First-principles data

When K2Al2SeS3 (P1) is calculated with PBE0 (remark: doubtful: it includes the strain energy of another functional's geometry), the energy of mixing from KAlS2 and KAlSe2 in the C2 structure is -1.960 meV/atom. We ran PBE0 on K2Al2Se3S (P1) (remark: doubtful: it includes the strain energy of another functional's geometry) and found that its energy of mixing from KAlS2 and KAlSe2 in the C2 structure is 4.097 meV/atom. When KAlSeS (C2) is calculated with PBE0 (remark: doubtful: it includes the strain energy of another functional's geometry), the energy of mixing from KAlS2 and KAlSe2 in the C2 structure is 6.906 meV/atom.